First-principles data

At the r2SCAN on r2SCAN+rVV10 geometries level, a surface O atom (bonded to H and 2 Al, and to Cu of the adsorbate; donating 2 H bonds to O; level with the adsorbate-free surface's top heavy atom) beside the adsorbed product of the step O-H* + [Cu(iPr-amd)]2 → O-Cu2(iPr-amd)* + HiPr-amd (iPr-amd = N,N'-diisopropylacetamidinato) on hydroxylated alpha-phase Al2O3 (0001) with 15.3 × 10¹⁴ bridging OH groups per cm² (θ = 0.73 nm⁻²) (remark: the product may have lower forms) shows a Bader charge on O in the ground state of -1.44 e and a net Bader charge of the core-ionized oxygen atom, core-hole charge included of -0.93 e.
At the LC-ωPBE-D3(BJ)/SMD//B3LYP-D4 level, the aqueous oxidation of the Si-H bond of SiH3-H by peracetic acid with HF (+3 explicit H2O, [preassociated etchant] = 1 M, one-step oxidation) (remark: this method missed its lab check; the change with temperature is unreliable) shows a log₁₀(k_TST/s⁻¹) per bond (80 °C, [preassociated etchant] = 1 M) of -11.2.
According to rev-vdW-DF2, the reaction MoH2(Cp)* → MoH2* + (Cp)* on Si-terminated Mo5Si3(110) (remark: the saddle has no imaginary mode on a rigid slab; the barrier may be far too high, as the path may not begin at the reactant's lowest pose) has a d(Mo–C) at the transition state for the bond being cleaved of 3.77 Å, a Bader charge on the adsorbate in the transition state (net) of -0.81 e and a zero-point vibrational energy correction to the forward reaction barrier of -0.09 eV.
At the LAK ΔSCF on r2SCAN geometries level, an In atom (with a share of the trapped electrons; neighbours O at 2.19, 2.24, 2.28 and 2.38 Å; nearest metal In at 2.81 Å; 2.91 Å from the defect) at interstitial H (charge -1; as a hydroxyl; nearest metals Zn at 2.4 Å, In at 2.6 Å, In at 2.9 Å, In at 3.0 Å and In at 3.0 Å) in amorphous In-Zn oxide (In:Zn = 5:1) (remark: not checked against measurements; a learned potential made the glass; the structure isn't a minimum in HSE06; it may ionize in a larger cell; metals trap two of the electrons, and in HSE06 such forms are almost never as stable as charge +1; includes a lasting rearrangement of the glass; without the cell's charged background, about 0.2 eV higher per unit of positive charge) shows an In 3d core-level binding energy shift relative to the In average in the defect-free film of 0.02 eV.
According to r²SCAN, Cl trapped at a vacancy of Rh in RhSi (Pnma) (Cl next to 4 Si and 1 Rh) has a net Bader charge of chlorine of -0.84 e and a Cl Bader volume of 17.0 Å³.
At the transition-state theory with Eckart tunneling on r2SCAN-D4//ωB97X-D3(BJ) level, TiCl4 + CH3SH → Ti(CH3S)Cl3 + HCl (gas-phase protonolysis) (remark: the same calculation in ωB97M-V missed its lab check on rates) shows a log10 rate constant (cm3 molecule-1 s-1, 100 °C, high-P limit) of -22.2, a log10 rate constant (cm3 molecule-1 s-1, 200 °C, high-P limit) of -20.4, a log10 rate constant (cm3 molecule-1 s-1, 300 °C, high-P limit) of -19.2 and a log10 rate constant (cm3 molecule-1 s-1, 400 °C, high-P limit) of -18.3.
According to r2SCAN+rVV10, SrHfO3 perovskite with 1 Zn on Hf sites and 1 oxygen vacancy per 8 f.u. (most stable configuration found, fully relaxed, P1 symmetry, pseudocubic a ≤ b ≤ c) (remark: this method missed its lab check) has a frequency of the soft mode polarized along a of 196 1/cm, a soft-mode wavenumber along b of 215 1/cm, a wavenumber of the soft transverse optical phonon polarised along c of 215 1/cm, a fraction of the a-axis ionic permittivity due to the soft mode of 0.11, a fraction of the b-axis ionic permittivity due to the soft mode of 0.09 and a fractional soft-mode contribution to ε_ion along c of 0.10.
According to DD-PBE0 on HSE06 geometries, Ge on Al's site next to Mg on Al's site in wurtzite AlN (P63mc) (charge -1, spin 1/2, about C1 symmetry, nucleus: N with 3 Al at 1.87 to 1.89 Å and 1 Ge at 1.99 Å, 1.99 Å from the atom with the most spin) (remark: this charge is never the stable one) has a ¹⁴N Fermi contact hyperfine constant of 77.5 MHz, a ¹⁴N anisotropic hyperfine constant b (A∥ = a + 2b) of 6.38 MHz, an e²Qq/h (¹⁴N) of 1.43 MHz and an integrated spin magnetization in the atom's Voronoi volume of 0.147 electrons.
According to r²SCAN, V at the Mo(001)/TiN(001) coincidence interface (solute at an Mo site, 3.1 Å from the interface plane, 0.79 nm² of interface per solute atom, matching 8:9 surface unit cells, rotated 45°, TiN at -0.7% and -0.7% strain) (remark: not checked against measurements; an idealized interface, with no sites tried inside the TiN) has a segregation energy ΔE_seg from a bulk Mo substitutional site (negative if bound) of 0.12 eV.
According to rev-vdW-DF2//r2SCAN+rVV10, the ligand transfer F* + AlH(CH3)2 → H* + AlF(CH3)2, which hands H to a top Zr atom (originally bonded to 6 F) on β-ZrF4(-111) surface (in-plane supercell area: 1.80 nm2) (remark: not checked against measurements) has an adsorption energy of the reactant in the initial state, negative when bound of -1.30 eV, an E_rxn, isolated reactants to isolated products of 0.56 eV, an energy of reaction from the isolated reactants to the adsorbed products, without desorption of -0.89 eV, a product desorption energy of 1.45 eV and an energy of the separated products relative to the separated reactants, in the most stable surface configuration found of 0.34 eV.
According to r²SCAN, substitutional Fe on the Ti site in rhombohedral BaTiO3 has a number of unpaired electrons (q = +3) of 5, a number of unpaired electrons (q = +2) of 4, a number of unpaired electrons (q = +1) of 3, a number of unpaired electrons (q = -1) of 5, a number of unpaired electrons (q = -2) of 4 and an on-site magnetic moment of Fe in the +3 charge state, integrated over the PAW sphere of 2.38 Bohr magnetons.
According to r2SCAN ΔSCF on r2SCAN+rVV10 geometries, a C atom (bonded to H, 2 C and Zr; one of 5 alike) of intact adsorbed ZrCp(NMe2)3 on bare, distorted (100) surface of cubic TaN (θ = 0.65 nm⁻²) (remark: its lab check passed, but had no case like this; the thin slab distorts; the surface is metastable, as it has a lower form; the slab is probably too thin, so it may be 0.4 eV off; the hole is probably overscreened in this small cell; a charge-transfer final state, so the main line may lie higher) has a C 1s core-level binding energy relative to E_F (calibrated against one experimental peak) of 285.40 eV.